Calculated properties

PBEsol gives polar orthorhombic HfO2 whose cation sites are 12.5% Gd and 6.25% Si, with 3.12% of the O sites vacant to compensate (σ = 0, single SQS configuration, Hf26Gd4Si2O62) (remark: not checked against measurements; the polar phase is strongly distorted) an average high-frequency dielectric constant ε∞ of 4.85. r2SCAN+rVV10 predicts that polar orthorhombic (Pca21) HfO2 with Al on 6.25% of the cation sites and Ta on 6.25% of the cation sites (stress-free, one quasi-random Hf28Al2Ta2O64 cell) (remark: not checked against measurements) has an average high-frequency dielectric constant ε∞ of 4.72. HSE06 predicts that polar orthorhombic (Pca21) HfO2 with N on 3.12% of the anion sites and compensating vacancies on 1.56% of the O sites (stress-free, Hf32O61N2 cell) (remark: not checked against measurements) has an average high-frequency dielectric constant ε∞ of 4.48. LDA gives Pb-doped polar orthorhombic HfO2 (Pca2₁) with Pb on 3.12% of cation sites and charge-compensating vacancies on 1.56% of O sites (σ = 0, single SQS configuration, Hf31PbO63) (remark: not checked against measurements) an average high-frequency dielectric constant ε∞ of 5.24. LDA gives Bi-doped polar orthorhombic ZrO2 (Pca2₁) with Bi on 12.5% of cation sites and charge-compensating vacancies on 3.12% of O sites (σ = 0, single SQS configuration, Zr28Bi4O62) (remark: not checked against measurements) an average high-frequency dielectric constant ε∞ of 5.70. r2SCAN+rVV10 gives ZrO2 in the tetragonal P42/nmc structure with Ga replacing 12.5% of the cations, charge-balanced by vacancies on 3.12% of the O sites (film constrained in plane to the (001) net of the polar phase, biaxially strained by 0%, own lowest-energy orientation, alloy modeled by one Zr28Ga4O62 SQS) (remark: not checked against measurements; the tetragonal cell is distorted, and is tetragonal only on average) an average high-frequency dielectric constant ε∞ of 4.91. r2SCAN predicts that ZrO2 in the tetragonal P42/nmc structure with In replacing 6.25% of the cations, charge-balanced by vacancies on 1.56% of the O sites (film constrained in plane to the (111) net of the polar phase, biaxially strained by +2%, own lowest-energy orientation, alloy modeled by one Zr30In2O63 SQS) (remark: not checked against measurements; the tetragonal cell is distorted, and is tetragonal only on average) has an average high-frequency dielectric constant ε∞ of 4.95. LDA gives polar orthorhombic (Pca21) HfO2 with Y on 6.25% of the cation sites and Nb on 6.25% of the cation sites (σ = 0, single SQS configuration, Hf28Y2Nb2O64) (remark: not checked against measurements) an average high-frequency dielectric constant ε∞ of 5.25. HSE06 gives polar orthorhombic (Pca21) Hf0.5Zr0.5O2 with S on 3.12% of the anion sites (σ = 0, single SQS configuration, Hf16Zr16O62S2) (remark: not checked against measurements) an average high-frequency dielectric constant ε∞ of 4.74. PBEsol predicts that monoclinic Hf0.5Zr0.5O2 of space group P21/c doped with Al (6.25% of cation sites) and Ga (6.25% of cation sites), compensated by vacancies on 3.12% of O sites (σ = 0, single SQS configuration, Hf14Zr14Al2Ga2O62) (remark: not checked against measurements) has an average high-frequency dielectric constant ε∞ of 4.94. PBEsol gives polar orthorhombic (Pca21) HfO2 with La on 12.5% of the cation sites and Nb on 12.5% of the cation sites (stress-free, one quasi-random Hf24La4Nb4O64 cell) (remark: not checked against measurements) an average high-frequency dielectric constant ε∞ of 5.38. LDA gives monoclinic (P21/c) Hf0.25Zr0.75O2 (stress-free, one quasi-random Zr24Hf8O64 cell) (remark: not checked against measurements) an average high-frequency dielectric constant ε∞ of 5.22.